Computed values

SrZnSbH (P4/nmm) / r2SCAN meta-GGA / electrons per atom (filled shells, H 1s): 1.6 / band centre from the Fermi level (filled shells, H 1s): -3.24 eV
Rb3Pr2PmS6 (C2/m) / r²SCAN+rVV10 / electrons per atom (filled shells, Rb 4p): 6.0 / band centre from the valence band top (filled shells, Rb 4p): -9.91 eV / electrons per atom (filled shells, Pr 5d): 1.8 / electrons per atom (filled shells, Pm 5d): 1.8 / electrons per atom (filled shells, S 3p): 4.9 / band centre from the valence band top (filled shells, S 3p): -1.19 eV
Sr₃Zn₂Bi₄ (C2/m) / r²SCAN+rVV10 / electrons per atom (filled shells, Zn 3d): 10 / band centre from the Fermi level (filled shells, Zn 3d): -7.37 eV / electrons per atom (filled shells, Bi 6s): 1.8 / band centre from the Fermi level (filled shells, Bi 6s): -10.78 eV / electrons per atom (filled shells, Bi 6p): 4.4 / band centre from the Fermi level (filled shells, Bi 6p): -2.10 eV
lithium tartrate (C222₁) / r²SCAN+rVV10 / electrons per atom (filled shells, H 1s): 0.5 / band centre from the valence band top (filled shells, H 1s): -5.67 eV / electrons per atom (filled shells, C 2p): 2.2 / band centre from the valence band top (filled shells, C 2p): -5.48 eV / electrons per atom (filled shells, O 2p): 4.8 / band centre from the valence band top (filled shells, O 2p): -3.13 eV
Ca₂PdZn₄Ga₃ (P4̄m2) / r2SCAN meta-GGA / electrons per atom (filled shells, Pd 4d): 9.5 / band centre from the Fermi level (filled shells, Pd 4d): -3.05 eV / electrons per atom (filled shells, Zn 3d): 10 / band centre from the Fermi level (filled shells, Zn 3d): -7.53 eV / electrons per atom (filled shells, Ga 4s): 1.6 / band centre from the Fermi level (filled shells, Ga 4s): -6.47 eV
molybdenum pentafluoride (C2/m) / r²SCAN+U+rVV10 / electrons per atom (filled shells, Mo 4d): 3.1 / band centre from the valence band top (filled shells, Mo 4d): -5.37 eV / electrons per atom (filled shells, F 2p): 5.4 / band centre from the valence band top (filled shells, F 2p): -4.41 eV
BaSb₂Xe₅F₂₂ (Fmmm) / r2SCAN meta-GGA / electrons per atom (filled shells, Ba 5p): 6.0 / band centre from the valence band top (filled shells, Ba 5p): -9.52 eV / electrons per atom (filled shells, Sb 5s): 0.6 / band centre from the valence band top (filled shells, Sb 5s): -7.94 eV / electrons per atom (filled shells, Sb 5p): 0.8 / band centre from the valence band top (filled shells, Sb 5p): -4.82 eV
Cs₃RbW₂S₈ (P3̄m1) / r²SCAN+rVV10 / electrons per atom (filled shells, Cs 5p): 6.0 / band centre from the valence band top (filled shells, Cs 5p): -7.37 eV / electrons per atom (filled shells, Rb 4p): 6.0 / band centre from the valence band top (filled shells, Rb 4p): -9.88 eV / electrons per atom (filled shells, W 5d): 4.6 / electrons per atom (filled shells, S 3p): 4.7
K₃La₂AcS₆ (C2/m) / r²SCAN+rVV10 / electrons per atom (filled shells, Ac 5f): 0.5 / band centre from the valence band top (filled shells, Ac 5f): -1.68 eV / electrons per atom (filled shells, S 3p): 4.9 / band centre from the valence band top (filled shells, S 3p): -0.88 eV
Ca₃Bi₄ (Cmcm) / r²SCAN+rVV10 / electrons per atom (filled shells, Bi 6s): 1.9 / band centre from the Fermi level (filled shells, Bi 6s): -10.82 eV / electrons per atom (filled shells, Bi 6p): 4.0 / band centre from the Fermi level (filled shells, Bi 6p): -2.36 eV
BaAsF₅ (P1̄) / r2SCAN meta-GGA / electrons per atom (filled shells, Ba 5p): 6.0 / band centre from the valence band top (filled shells, Ba 5p): -9.35 eV / electrons per atom (filled shells, As 4s): 1.6 / band centre from the valence band top (filled shells, As 4s): -6.19 eV / electrons per atom (filled shells, As 4p): 1.3 / band centre from the valence band top (filled shells, As 4p): -4.07 eV
Mg₁₄BiSb (P6̄m2) / r2SCAN meta-GGA / electrons per atom (filled shells, Bi 6s): 1.9 / band centre from the Fermi level (filled shells, Bi 6s): -11.51 eV / electrons per atom (filled shells, Bi 6p): 4.6 / band centre from the Fermi level (filled shells, Bi 6p): -3.41 eV / electrons per atom (filled shells, Sb 5s): 1.9 / band centre from the Fermi level (filled shells, Sb 5s): -9.78 eV